| crystal | space group | method | result |
|---|---|---|---|
| Sc₂IrAg | P4/mmm | r2SCAN+D3(BJ)+SOC | average DOS within approximately ±0.2 eV of the Fermi level 0.542 states/eV per atom; Fermi velocity averaged over the Fermi surface 4.911 10⁵ m/s |
| Ag₂Se | Pnma | PBEsol | bulk modulus K 81 GPa |